Calculated properties

In2S2SeSi [#2] was studied in r2SCAN+rVV10, where its rms displacement along one axis at 0 K (In) equals 0.061 Å, its rms displacement along one axis at 0 K (Si) equals 0.053 Å, its rms displacement along one axis at 0 K (Se) equals 0.053 Å and its rms displacement along one axis at 0 K (S) equals 0.060 Å.
Within r²SCAN, strontium pyroantimonate weberite is found to have a rms displacement along one axis at 298 K (Sr) of 0.087 Å, a rms displacement along one axis at 298 K (Sb) of 0.052 Å and a rms displacement along one axis at 298 K (O) of 0.080 Å.